formula, symmetry, method, E_above_hull [meV per atom], cohesive energy (E_coh) [eV/atom], mass per unit volume [g/cm3]
cubic ZnBeCr4S8, F-43m, r2SCAN meta-GGA, 4, 4.14, 3.76